Computed values

Within r2SCAN+rVV10, bis(ethylcyclopentadienyl)ruthenium adsorbed on a full inhibitor layer of trimethylamine (bound by NMe3 → C3H8N* + ½ H2; 3.2 per nm²), less one molecule per cell, on clean (0001) facet of Ru (1.57 nm² surface unit cell) (remark: not checked against measurements) is found to have a molecular adsorption energy (negative if bound) of -0.98 eV.

1-octanethiol adsorbed on amorphous SiO2 with 4.1 OH per nm² (2.90 nm² cell) was studied in HSE06-D3(BJ)//r2SCAN+rVV10 (remark: not checked against measurements; one patch of a glass that a learned potential made; the slab has a lower form), where its molecular adsorption energy (negative if bound) equals -1.18 eV.

Pinacolborane adsorbed on clean (110) facet of W (1.13 nm² surface unit cell) was studied in r2SCAN+rVV10, where its molecular adsorption energy (negative if bound) equals -2.27 eV.

Tricarbonyl(cycloheptatriene)molybdenum adsorbed on a full inhibitor layer of butanal (bound by butanal → C4H8O*; 0.9 per nm²) on amorphous Si$_{3}$N$_{4}$ surface with 4.3 NH$_{2}$ nm⁻² and 4.3 NH nm⁻² (1.16 nm² surface unit cell) was studied in optB88-vdW//r2SCAN+rVV10 (remark: not checked against measurements; one patch of a glass that a learned potential made; the slab has a lower form), where its molecular adsorption energy (negative if bound) equals -1.09 eV.